Calculated properties

neutral loss of O$_{2}$CH on electron ionization of gaseous GeCl$_{3}$(O$_{2}$CH) (products: GeCl$_{3}$⁺ + O$_{2}$CH + 2 e⁻) by CCSD(T)//ωB97X-D3(BJ) (remark: not checked against measurements) -> E$_{th}$ (thermochemical, 0 K) 12.49 eV